## TiW2O8 (space group C2/m)
r2SCAN results
remark: relaxed again to a c axis 6% longer than its try's; without LO-TO splitting
highest zone-center phonon frequency: 1035 cm-1

## AlAsO3 (space group R-3)
r2SCAN+D4 results
remark: without LO-TO splitting
highest zone-center phonon frequency: 812 cm-1

## Ba6Sc2Al4O15 (space group Cc)
r2SCAN results
remark: without LO-TO splitting
highest zone-center phonon frequency: 817 cm-1

## orthorhombic LaScO3
HSE06 results
remark: without LO-TO splitting
highest zone-center phonon frequency: 673 cm-1